DFT results

r²SCAN run on Al3Ga2In2As7 (space group R3m) (remark: without LO-TO splitting) finished: highest zone-center phonon frequency = 382 cm⁻¹